According to ωB97X-D3(BJ), the exchange reaction GaH₂(CH₃)(g) + SiH₄(g) → GaH₃(g) + SiH₃CH₃(g) has a distance between the Ga and C atoms of the reacting bond in the first reactant of 1.96 angstrom, a Ga-C Mayer BO (reacting bond, reactant 1) of 1.04, a first reactant's Hirshfeld charge on gallium of 0.43 e, a length of the silicon–hydrogen bond that reacts in the second reactant of 1.48 angstrom, a second-reactant Mayer bond order for the Si–H bond that undergoes reaction of 0.96 and a Hirshfeld charge on Si in the second reactant of 0.29 e.